Computed values

Formula  Space group  Functional  B0 [GPa]
Ti3Rh3Pt3Cu2Pd  P-1  PBEsol  237